Calculated properties

[r²SCAN] YFe2O4(10-17) surface (R-3m), O termination above a half layer of Fe and O: site-projected magnetic moment of the outermost Fe atoms = 3.53 μ_B
[r²SCAN] Ta2MoO6(110) surface (C2/m), O termination above O and Ta: site-projected magnetic moment of the outermost Mo atoms = 2.00 μ_B